Computed values

Task: estimate the optB86b-vdW on r2SCAN geometries result for vacancy-mediated migration of silver in Ru2Al3 (I4/mmm) (Ru sublattice, paired with V_Ru, rich limits at the elemental references or the onset of spontaneous vacancy formation, other compounds not considered) (remark: the same calculation in r2SCAN missed its lab check; an upper bound; diffusion in real samples may be far faster).
Answer: Ru-rich activation energy for diffusion via equilibrium vacancies 5.35 eV and Al-rich activation energy for diffusion via equilibrium vacancies 3.68 eV

Q: What does optB88-vdW on rev-vdW-DF2 geometries give for an ordered monolayer of the phosphonic acid C11H23O3P (R-PO(OH)2 → RPO3H* + ½ H2, R = undec-10-enyl) on bare RuAl(110) (3.19 molecules per nm², 2 per cell) (remark: not checked against measurements; r2SCAN+rVV10's magnetism here may be an artefact)?
A: The energy of reaction per attached molecule starting from the unfunctionalised substrate and the gas (negative if downhill) is -3.27 eV.

Q: What does PBEsol ΔSCF on r2SCAN+rVV10 geometries give for a C atom (in C6H8Ir; bonded to H, 2 C and Ir; one of 4 alike) of the adsorbed product of the step O-H* + Ir(MeCp)(chd) → O-Ir(chd)* + MeCpH (chd = 1,3-cyclohexadiene) on α-cristobalite SiO2 (101) with silanol number αOH = 4.9 nm⁻² (single silanols) (surface concentration Γ = 0.61 nm⁻²) (remark: its lab check passed, but had no case like this; the product may have lower forms)?
A: The C 1s core-level binding energy (CLBE, from the surface's pre-adsorption vacuum level, aligned to one measured peak) is 290.80 eV.

Task: estimate the r2SCAN+rVV10 result for polar orthorhombic (Pca21) ZrO2 with Gd on 12.5% of the cation sites and compensating vacancies on 3.12% of the O sites (single-domain (001) epitaxial film at +2% in-plane biaxial strain, single Zr28Gd4O62 SQS, 1 ∥ long axis, 3 ∥ polarization defined relative to the fluorite phase) (remark: a more distorted form of the stress-free polar phase is lower).
Answer: clamped-ion contribution to the piezoelectric constant e33 0.50 C/m², piezoelectric tensor component e33, internal-displacement contribution -2.33 C/m² and clamped-ion elastic modulus C33 386 GPa

Task: estimate the r2SCAN with half a core hole result for an O atom (neighbours Zn at 1.90 Å (which has 3 O), In at 2.10 Å (5 O), In at 2.10 Å (6 O)) in InGaZnO4 in a low-density amorphous state at 4.75 g/cm³ (melt-quench model no. 6, without defects, 1 eV smearing, energy calibration from the experimental ZnO peak position) (remark: not checked against measurements; a learned potential made the glass).
Answer: peak absorption cross section at the oxygen K edge (1st peak out of 4) 1.43 Mb, O K-edge XAS peak cross-section (peak 2 of 4) 0.67 Mb, O K-edge absorption cross section at the 3rd of 4 peaks 0.65 Mb and σ_peak (O K-edge, peak 4 of 4) 0.57 Mb

Q: What does harmonic transition-state theory on r2SCAN+rVV10//rev-vdW-DF2 give for the reaction SiH3CH3* → CH3* + SiH3* on Si-terminated C54-TiSi2(111) precovered with 17.6 Ti per nm² (1.36 nm² cell) (remark: the same calculation in rev-vdW-DF2 missed its lab check on clean surfaces' barriers; the program warned about an electronic state; an adsorbed state may be short-lived; it may split as it lands; the barrier may be far too high, as the path may not begin at the reactant's lowest pose; the path may rise further; only an estimate, as no saddle converged; further bonds break past the saddle)?
A: The log10(kf/s⁻¹) at 200 °C is -6.2, the log10(kf/s⁻¹) at 300 °C is -2.6 and the log10(kf/s⁻¹) at 400 °C is -0.2.

Task: estimate the collision-limit rate theory on ωB97M-V//ωB97X-D3(BJ) result for the gas-phase ligand exchange SnCl2 + In(CH3)3 → Sn(CH3)Cl + In(CH3)2Cl (remark: not checked against measurements; no saddle was found, and the real rate may be far lower).
Answer: upper-bound log₁₀[k∞(100 °C)/(cm³ molec⁻¹ s⁻¹)] -9.7, upper-bound log₁₀[k∞(200 °C)/(cm³ molec⁻¹ s⁻¹)] -9.7, upper-bound log₁₀[k∞(300 °C)/(cm³ molec⁻¹ s⁻¹)] -9.6 and upper-bound log₁₀[k∞(400 °C)/(cm³ molec⁻¹ s⁻¹)] -9.6

Q: What does HSE06-D3(BJ)//r2SCAN+rVV10 with a ωB97M-V cluster correction give for the etch step (*N)2SiF2 + HF(g) → (*N)SiF3 + *NH (HF breaking the Si-N back bond; once the site has reacted with 1 HF) on amorphous Si3N4 with 4.3 NH2 and 4.3 NH per nm² (at the Si that starts bonded to F at 1.59, F at 1.61, N at 1.73 and N at 1.75 Å, whose 1.73 Å bond breaks, 1.16 nm² cell) (remark: not checked against measurements; a proton is already shared or passed in the adsorbed state; one patch of a glass that a learned potential made; one site of one small amorphous model; the surface is metastable, as it has a lower form)?
A: The initial-state adsorption energy Ead (negative for binding) is -0.56 eV.